1. H-covered GaN(0001)-2×2 with N adatoms, reaction H* → H(g) (desorption of a radical) at a surface N adatom, 1.05 nm² cell: ωB97M-V//r2SCAN+rVV10 (remark: not checked against measurements) energy cost of desorption 5.14 eV
2. otherwise clean GaAs(001)-c(4×4)β, reaction H* → H(g) (desorption of a radical) at a surface As atom, a neighbouring As bears nothing, the dimer is the middle one of its block, 1.28 nm² cell: rev-vdW-DF2//r2SCAN+rVV10 (remark: not checked against measurements; includes a rearrangement of the surface; the surface rearranged as it relaxed) energy cost of desorption 1.71 eV
3. otherwise H-covered 4H-SiC(11-20), reaction SiH3* → SiH3(g) (desorption of a radical) at a surface Si atom, neighbouring C atom carrying H, lateral cell area 1.07 nm²: r2SCAN+rVV10 (remark: not checked against measurements) energy cost of desorption 3.06 eV